Computed values

Sr2RhInN (P4/mmm) was studied in DFT-r2SCAN, where its bulk elastic modulus equals 64 GPa. Within DFT-r2SCAN, V2NiPd6 (No. 69) is found to have a bulk elastic modulus of 182 GPa.